Computed values

Task: estimate the one-shot HSE06 on r2SCAN+rVV10 orbitals and geometries result for an unsupported (0001) nanosheet of 6 cation layers taken from the wurtzite polymorph of GaN (P6_3mc) (cell: 2×2, cell area: 35 Å², adsorbates per cell: 3 × (F⁻ on positive face + H⁺ on negative face)) (remark: not checked against measurements).
Answer: specific surface energy (mean of both faces, relative to the crystal and free HF at 0 K) 0.17 J m-2 and 0 K formation energy E_form relative to wurtzite bulk (P63mc) and HF(g) 31.1 meV per cation

Q: What does HSE06 ΔSCF on r2SCAN geometries give for the O interstitial neighboring the F interstitial in zinc blende SiGe (F-43m, no. 216) (an ordered alloy, charge +1, atom: Si with 1 O at 1.61 Å, 1 F at 1.67 Å and 2 Ge at 2.35 Å, 1.6 Å from the defect) (remark: such values missed their lab check; one k-point can split like atoms by about 0.3 eV; the frozen core may make Si's shifts 10 to 20% too large)?
A: The EB(Si 2p) − EB(Si 2p, perfect crystal) is 1.77 eV.

Q: What does r2SCAN meta-GGA give for an In atom (bonded to 6 O; to 5 O without the defect; 3.98 Å from the defect) at an O vacancy holding one H (charge -1; as H on metal; the missing O was bonded to 1 In and 2 Zn; nearest metals Zn at 1.2 Å, In at 1.9 Å, Zn at 2.1 Å, Ga at 3.1 Å and Zn at 3.7 Å) in low-density non-crystalline InGaZnO4 (mass density 5.53 g/cm³) (remark: not checked against measurements; a learned potential made the glass; metals trap two of the electrons, and in HSE06 such forms are almost never as stable as charge +1; includes a lasting rearrangement of the glass; without the cell's charged background, about 0.2 eV higher per unit of positive charge; with the core hole its sign may differ)?
A: The initial-state In 1s core-level shift (CLS) from the mean In binding energy in the defect-free film is -0.23 eV and the ΔEB(In 1s, initial state) with respect to the same site in the defect-free cell is -0.44 eV.

Q: What does r2SCAN+rVV10//rev-vdW-DF2 give for the reaction Ru(acac)(CO)* → Ru(acac)* + CO* on Al-terminated RuAl(100) (acac: acetylacetonate) (remark: this method puts whole depositions too far uphill)?
A: The surface reaction energy ΔE, each adsorbate in its own cell is 1.76 eV.

Q: What does HSE06 (relaxed in HSE06) give for oxygen vacancy in amorphous In–Ga–Zn–O (In:Ga:Zn = 2:3:1) (sample #8, 174 atoms) (remark: a learned potential made the glass; not checked against measurements; the highest saddle's energy is only estimated; corrected for the glass's own relaxation)?
A: The activation energy for long-range migration out of the deepest trap site, charge +2 is 1.21 eV.

Task: estimate the HSE06 hybrid DFT result for the H interstitial neighboring substitutional Ag in diamond cubic Si (charge -1, spin 1/2, about Cs symmetry, nucleus: Ag with 1 H at 1.76 Å and 4 Si at 2.36 to 2.79 Å, part of the defect, 2.45 Å from the atom with the most spin) (remark: transition-metal guests' couplings missed their lab check; not fully relaxed; the orbital term is left out, and may be large).
Answer: anisotropic ¹⁰⁷Ag hyperfine constant b (A∥ = a + 2b) -17.3 MHz

Q: What does RPBE on r2SCAN geometries give for an La atom dissolved interstitially in amorphous Ti37Al27C36 (optimized from starting points in the largest free-volume pockets, avg. over sites) (remark: not checked against measurements; a learned potential made the glass)?
A: The E_sol vs. bulk La is 0.39 eV.

Q: What does rev-vdW-DF2 give for tBuNH2 adsorbed on bare C54-TiSi2(001) (coverage 0.64 per nm², intact) (remark: not checked against measurements; the thin slab distorts; the surface is metastable, as it has a lower form)?
A: The binding energy to the surface (negative if bound) is -1.43 eV.

Task: estimate the RPBE//rev-vdW-DF2 result for the reaction Al(CH3CH(CH3)O)(N(CH3)2)* → Al(CH3CH(CH3)O)* + N(CH3)2* on Al-terminated Al3Ti(110) (remark: this method puts whole depositions too far uphill).
Answer: surface reaction energy ΔE, each adsorbate in its own cell 0.38 eV

Task: estimate the ωB97M-V/SMD//B3LYP-D4 result for the cleavage of the Si–Br bond in the SiH(SiH3)2–Br cluster model of halogen-etched silicon by HF2⁻ in aqueous solution (3 additional explicit water molecules, 1 M etchant, associative mechanism) (remark: this method missed its lab check).
Answer: ΔG‡ component at 25 °C from the electronic energy in vacuum 60.0 kJ mol⁻¹, continuum solvation contribution to ΔG‡ at 25 °C 25.2 kJ mol⁻¹, ZPE contribution to ΔG‡ at 25 °C -10.4 kJ mol⁻¹, finite-temperature enthalpy correction to the Gibbs free energy barrier (without ZPVE) at 25 °C 3.7 kJ mol⁻¹ and entropic contribution (−TΔS‡) to the Gibbs free energy of activation at 25 °C -9.4 kJ mol⁻¹

Task: estimate the ωB97M-V/SMD//B3LYP-D4 result for the third intermediate in the aqueous cleavage of the Si-O bond of SiF3-OSi(OH)3 (a cluster model of SiO2) by H2F3⁻ (3 further explicit waters, etchant at 1 mol/L, associative path; at this point: adduct).
Answer: Wiberg bond order (WBO) of the silicon–oxygen bond to the leaving group 0.37, IAO partial charge of the central Si 2.01 e and IAO atomic charge on the departing O atom -0.86 e

Task: estimate the DD-RSH-CAM result for Sb incorporated on the Ga sublattice in zinc blende GaAs.
Answer: ZPL position for hole capture by a center of charge +1 0.81 eV, lattice relaxation energy for hole capture by the +1 charge state 0.27 eV, mean energy of the phonons coupled to hole capture by a centre of charge +1 24 meV, lower bound on the electron–phonon coupling strength (Huang–Rhys S) for hole capture at defect charge +1 11.2, classical energy barrier for hole capture by multiphonon emission at charge +1 0.28 eV and luminescence band maximum for radiative capture of a hole by the defect with charge +1 0.55 eV

Q: What does rev-vdW-DF2//r2SCAN+rVV10 give for HBr adsorbed on bare monoclinic HfO2(-111) (coverage 0.76 per nm², intact) (remark: not checked against measurements; at best metastable, as a reacted form is lower in r2SCAN+rVV10)?
A: The binding energy to the surface (negative if bound) is -0.41 eV.

Task: estimate the harmonic transition-state theory on RPBE//rev-vdW-DF2 result for SiFI2* -> SiI2* + F* on δ-Ni2Si(100) with Ni termination, in the b < a < c setting.
Answer: lg(k_fwd/s⁻¹) at 200 °C -2.9, lg(k_fwd/s⁻¹) at 300 °C -0.1 and lg(k_fwd/s⁻¹) at 400 °C 1.9

Task: estimate the r2SCAN+rVV10 result for the reaction Si-CH3 + HCl → Si-Cl + CH4 of one molecule with one Si-CH3 bond in hydrogenated a-SiCN containing 39 atom % H (Si36N22C28H54 supercell) (at one 1.87 Å bond picked for a low transition state and for a low product, with the attacked Si bonded to 2 N and 2 C, and the leaving C to 3 H and 1 Si at angles of 110°, 111° and 113° to the bond) (remark: the glass is a bond-switching model).
Answer: ΔE_ZPE (free gas + empty glass → pre-reactive complex) 0.06 eV and zero-point contribution to the reaction energy (referenced to the isolated molecule and the empty glass, by-product in the gas phase) 0.09 eV

Q: What does B2GP-PLYP-D3(BJ)//ωB97X-D3(BJ) give for the gas-phase electron-impact dissociative ionization IrBr3 + e⁻ → Br⁺ + IrBr2 + 2e⁻ (remark: not checked against measurements)?
A: The reaction threshold energy from thermochemistry at 0 K is 13.85 eV.

Task: estimate the RPBE//rev-vdW-DF2 result for atomic Br adsorbed on Si-terminated TaSi2(10-12) (remark: the same calculation in rev-vdW-DF2 missed its lab check).
Answer: ΔE_ads (negative for stable adsorption) -2.62 eV and reaction energy of formation from gaseous HBr and gaseous H2 -1.03 eV

Task: estimate the LC-ωPBE-D3(BJ)/SMD//B3LYP-D4 result for the aqueous cleavage of the Si-O bond of Si-OH at a corner of the cage Si4O6, whose other corners bear H (a cluster model of SiO2) by F⁻ (3 additional explicit water molecules, 1 M etchant, associative mechanism) (remark: this method missed its lab check).
Answer: ΔG(INT3, adduct) vs. separated reactants at 25 °C 19.8 kJ mol⁻¹ and ΔG(TS4) vs. separated reactants (Si–O cleavage, 25 °C) 28.0 kJ mol⁻¹

Task: estimate the rev-vdW-DF2 result for the reaction NH3* + F* → NH2* + HF* on Al/Rh-terminated RhAl(110).
Answer: length of the breaking N-H bond in the transition state 1.83 Å, d(H–F) at the transition state for the incipient bond 0.99 Å, imaginary frequency of the transition state (magnitude, rigid slab) 65 cm-1, net atomic Bader charges summed over the adsorbate in the transition state -0.80 e and zero-point energy correction to the forward activation energy -0.09 eV

Q: What does HSE06 on r2SCAN geometries give for InGaZnO4 (R3m) with Nb on 25% of the Zn sites (3.1×10²¹ cm⁻³) (crystal with Ga and Zn in separate layers, periodic array of neutral dopants, at the undoped r2SCAN lattice, no spin-orbit coupling) (remark: this method missed its lab check)?
A: The Burstein–Moss shift ΔEBM (undoped host, rigid bands, same electron concentration) is 2.012 eV, the m*_opt (undoped host, rigid bands, same electron concentration) is 0.637 m_e and the unscreened plasma energy Ep for an equal density of conduction electrons in the frozen band structure of the undoped crystal is 2.58 eV.

Q: What does r2SCAN+rVV10 give for one Kr atom in porous OSG (SiCOH) network of composition Si27C18O45H54 with three Si atoms for every two methyl groups (at rest in the deepest energy well of a single cell, centered 3.15 Å from the closest atom of the undisturbed matrix, with a closest contact of 3.21 Å between Kr and H) (remark: the glass is a bond-switching model)?
A: The rigid-host harmonic ω_max of the guest is 40 cm-1 and the 2nd largest harmonic wavenumber of the guest species with the host immobilized is 40 cm-1.

Q: What does ωB97M-V//ωB97X-D3(BJ) give for Cl atom loss from gaseous WCl2(OH) to form WCl(OH) (remark: not checked against measurements; a ground state's spin is unsure)?
A: The D_0 is 4.12 eV.

Q: What does ωB97M-V/SMD//B3LYP-D4 give for the second transition state in the aqueous cleavage of the Ge-Ge bond of Ge(GeH3)(OH)2-GeH3 (a cluster model of germanium) by OH⁻ (3 further explicit waters, etchant at 1 mol/L, associative path; at this point: Ge-Ge breaks)?
A: The Ge(central)–Ge(leaving) Wiberg index is 0.29, the IAO partial charge of the central Ge is 1.24 e and the IAO atomic charge on the departing Ge atom is -0.31 e.

Task: estimate the one-shot HSE06 on r2SCAN+rVV10 orbitals and geometries result for a free-standing (110) film of 4 cation layers cut from cubic (fluorite, Fm-3m) CeO2 (bare) (remark: not checked against measurements; the k-mesh can miss a band edge).
Answer: ionization energy averaged over both surfaces 5.79 eV

Q: What does HSE06 on r2SCAN geometries give for a Zn atom (bonded to 4 O; 2.65 Å from the defect) at interstitial H (charge -1; as H on metal; nearest metals Zn at 1.7 Å, Zn at 1.7 Å, Zn at 2.7 Å, In at 2.9 Å and Zn at 3.0 Å) in amorphous 1:1:2 indium-gallium-zinc oxide (remark: such values missed their lab check; a learned potential made the glass; usually not the lowest form at this charge)?
A: The ⁶⁷Zn quadrupole coupling constant (C_Q) is 24.9 MHz.

Q: What does ωB97M-V//ωB97X-D3(BJ) give for the fragmentation pathway [CHF2CN]⁺ → CF2CN + [H]⁺ (gas phase) (parent molecule: difluoroacetonitrile) (remark: not checked against measurements)?
A: The energy change on dissociation at 0 K is 4.52 eV.

Task: estimate the PBE0-D3(BJ)//ωB97X-D3(BJ) result for the gas-phase dissociative electron attachment e⁻ + Te(OH)(OiPr) → Te(OiPr) + OH⁻ (remark: not checked against measurements).
Answer: reaction threshold energy from thermochemistry at 0 K 1.18 eV

Q: What does ωB97M-V/SMD//B3LYP-D4 with no outer waters give for the aqueous [WO2(C9H6NO)(OH)(H2O)] complex (distorted octahedral, singlet, ligand bound by 1 phenolic O and 1 ring N; ligand, in any protonation state: 8-hydroxyquinolinate)?
A: The highest occupied orbital eigenvalue εH is -8.368 eV, the LUMO energy level (E_LUMO, potentially a diffuse state) is -0.250 eV, the continuum solvation energy is -132.1 kJ mol⁻¹ and the dipole moment is 16.14 D.

Task: estimate the transition-state theory on HSE06-D3(BJ)//r2SCAN+rVV10 result for tricarbonyl(trimethylenemethane)ruthenium adsorbed on a full inhibitor layer of aniline (bound by aniline → C6H6N* + H*; 1.4 per nm²) on dried amorphous SiO2 surface exposing strained Si sites (free OH density 1.4 nm⁻²) (surface cell area 1.45 nm²) (remark: not checked against measurements; one patch of a glass that a learned potential made; the slab has a lower form; with estimated vibrations).
Answer: Arrhenius activation energy Ea,des for desorption of the intact molecule, T = 250 °C 0.63 eV, log10 of the rate coefficient for molecular desorption in s⁻¹ at 150 °C 10.0, log10 of the rate coefficient for molecular desorption in s⁻¹ at 250 °C 11.5 and log10 of the rate coefficient for molecular desorption in s⁻¹ at 350 °C 12.5

Q: What does DFT (PBEsol) give for boron-doped wurtzite Al0.67Sc0.33N (8.33% of cation sites) (σ = 0, single SQS configuration, Al28Sc16B4N48)?
A: The c-axis longitudinal speed of sound under open-circuit conditions is 7.78 km/s.

Task: estimate the PBEsol on r2SCAN geometries result for Na diffusion via vacancies in MoSi2 (I4/mmm, no. 139) (substitutional on the Si site, paired with a Si vacancy, chemical potentials limited by the elemental phases or spontaneous vacancy formation, competing compounds neglected) (remark: the same calculation in r2SCAN missed its lab check; may not be converged with the cell's size; diffusion in real samples may be far faster).
Answer: activation energy of diffusion with equilibrium vacancies, Mo-rich 2.73 eV and activation energy of diffusion with equilibrium vacancies, Si-rich 3.63 eV

Q: What does r2SCAN+rVV10 give for non-polar orthorhombic (Pbcn) Hf0.5Zr0.5O2 with Sn on 12.5% of the cation sites (stress-free, one quasi-random Hf14Zr14Sn4O64 cell)?
A: The average QTAIM atomic charge of Sn is 2.62 e, the average QTAIM atomic charge of Hf is 2.74 e, the average QTAIM atomic charge of Zr is 2.71 e and the average QTAIM atomic charge of O is -1.35 e.